First-principles data

HSE06 on r2SCAN geometries run on a-InGaZnO₄ at a low density of 4.75 g/cm³, O atom (bonded to 3 In; 3.72 Å from the defect) at interstitial H (charge -1; as a hydroxyl; nearest metals Ga at 2.4 Å, Zn at 2.5 Å, In at 2.5 Å, Zn at 3.0 Å and In at 3.0 Å) (remark: such values missed their lab check; a learned potential made the glass; it may ionize in a larger cell; metals trap two of the electrons, and in HSE06 such forms are almost never as stable as charge +1) finished: electric quadrupole coupling constant C_Q of the O-17 nucleus = 4.79 MHz
HSE06 on r2SCAN geometries run on amorphous indium-gallium oxide (1:2 In:Ga), O atom (bonded to 3 In and 1 Ga; 3.35 Å from the defect) at an O vacancy (charge 0; the missing O was bonded to 2 In and 2 Ga; nearest metals Ga at 1.5 Å, In at 1.9 Å, In at 2.3 Å, Ga at 2.5 Å and Ga at 3.4 Å) (remark: such values missed their lab check; a learned potential made the glass) finished: electric quadrupole coupling constant C_Q of the O-17 nucleus = -2.48 MHz
HSE06 on r2SCAN geometries run on amorphous 4:1:1 indium-gallium-zinc oxide, O atom (bonded to 2 In and 2 Ga at 1.93 to 2.27 Å), defect-free, quenched sample 3 (remark: such values missed their lab check; a learned potential made the glass) finished: electric quadrupole coupling constant C_Q of the O-17 nucleus = 3.99 MHz
r2SCAN run on amorphous indium-zinc oxide (1:3 In:Zn), O atom (bonded to 3 In and 1 Zn; to 3 In and 2 Zn without the defect; 2.66 Å from the defect) at an O vacancy holding one H (charge +1; as H on metal; the missing O was bonded to 3 In and 1 Zn; nearest metals Zn at 2.0 Å, In at 2.1 Å, In at 2.2 Å, In at 2.7 Å and Zn at 2.8 Å) (remark: such values missed their lab check; a learned potential made the glass) finished: electric quadrupole coupling constant C_Q of the O-17 nucleus = 5.58 MHz, quadrupole asymmetry parameter η = 0.71
r2SCAN with semicore states run on amorphous 1:2:1 indium-gallium-zinc oxide, O atom (bonded to 3 Ga and 1 Zn at 1.84 to 2.31 Å), defect-free, quenched sample 1 (remark: such values missed their lab check; a learned potential made the glass) finished: electric quadrupole coupling constant C_Q of the O-17 nucleus = -3.35 MHz
LAK on r2SCAN geometries run on amorphous 2:1:1 indium-gallium-zinc oxide, O atom (bonded to 2 In and 2 Zn; 3.80 Å from the defect) at an O vacancy (charge +2; the missing O was bonded to 2 Ga and 1 Zn; nearest metals Zn at 2.0 Å, Ga at 2.2 Å, Ga at 2.3 Å, Ga at 2.5 Å and Ga at 3.3 Å) (remark: such values missed their lab check; a learned potential made the glass) finished: electric quadrupole coupling constant C_Q of the O-17 nucleus = -0.80 MHz
r2SCAN run on amorphous 3:1:2 indium-gallium-zinc oxide, O atom (bonded to 1 In and 3 Zn; 3.82 Å from the defect) at interstitial H (charge +1; as a hydroxyl; nearest metals Zn at 2.2 Å, Ga at 2.5 Å, In at 2.6 Å, In at 2.9 Å and In at 2.9 Å) (remark: such values missed their lab check; a learned potential made the glass) finished: electric quadrupole coupling constant C_Q of the O-17 nucleus = 2.54 MHz, quadrupole asymmetry parameter η = 0.77
LAK on r2SCAN geometries run on amorphous indium-gallium oxide (3:1 In:Ga), O atom (bonded to 3 In and 1 Ga; 2.40 Å from the defect) at interstitial H (charge +1; as a hydroxyl; nearest metals Ga at 2.4 Å, In at 2.5 Å, Ga at 2.5 Å, In at 2.6 Å and In at 3.3 Å) (remark: such values missed their lab check; a learned potential made the glass) finished: electric quadrupole coupling constant C_Q of the O-17 nucleus = -0.89 MHz
HSE06 on r2SCAN geometries run on amorphous indium-gallium oxide (1:1 In:Ga), O atom (bonded to 1 In and 2 Ga at 1.84 to 2.19 Å), defect-free, quenched sample 3 (remark: such values missed their lab check; a learned potential made the glass) finished: electric quadrupole coupling constant C_Q of the O-17 nucleus = 5.24 MHz
HSE06 on r2SCAN geometries run on amorphous 4:2:3 indium-gallium-zinc oxide, O atom (bonded to 1 Ga and 3 Zn; 3.29 Å from the defect) at an O vacancy holding two H (charge +2; as one H on metal and a hydroxyl; the missing O was bonded to 3 In; nearest metals In at 2.1 Å, In at 2.5 Å, Zn at 2.8 Å, In at 2.9 Å and Zn at 3.4 Å) (remark: such values missed their lab check; a learned potential made the glass) finished: electric quadrupole coupling constant C_Q of the O-17 nucleus = -3.92 MHz
LAK on r2SCAN geometries run on amorphous 10:1:1 indium-gallium-zinc oxide, O atom (bonded to 2 In and 1 Ga; 3.88 Å from the defect) at an O vacancy holding two H (charge 0; as two H on metals; the missing O was bonded to 3 In; nearest metals In at 1.7 Å, In at 2.3 Å, In at 2.3 Å, In at 3.1 Å and In at 3.6 Å) (remark: such values missed their lab check; a learned potential made the glass) finished: electric quadrupole coupling constant C_Q of the O-17 nucleus = 5.36 MHz
LAK on r2SCAN geometries run on amorphous 1:3:6 indium-gallium-zinc oxide, O atom (bonded to 1 In, 1 Ga and 2 Zn; 3.46 Å from the defect) at an O vacancy (charge 0; the missing O was bonded to 2 Ga and 1 Zn; nearest metals Ga at 1.3 Å, Ga at 1.7 Å, Zn at 2.3 Å, Ga at 3.1 Å and Zn at 3.1 Å) (remark: such values missed their lab check; a learned potential made the glass) finished: electric quadrupole coupling constant C_Q of the O-17 nucleus = -2.38 MHz